Calculated properties

formula & system & functional & remark & κ$_L$ at 300 K with 1 × 10¹⁷ defects/cm³ [W/(m K)] & lattice component of the thermal conductivity at 300 K with 1 × 10¹⁸ defects per cm³ [W/(m K)] & lattice thermal conductivity κ$_l$ (300 K, 1e19 defects/cm³) [W/(m K)] & phononic thermal conductivity at 300 K with 1 × 10²⁰ defects per cubic centimeter [W/(m K)] \\
\hline
silicon (Si) & Zn$_{Si}$, uncharged, 2 unpaired e⁻ & HSE06 (partly with r2SCAN force constants) + T-matrix and Boltzmann transport & the same calculation in r2SCAN missed its lab check; leaves out scattering by the defect's spin or reorientation; rough, as its electronic state depends on the k-points & 173 & 166 & 134 & 70.7 \\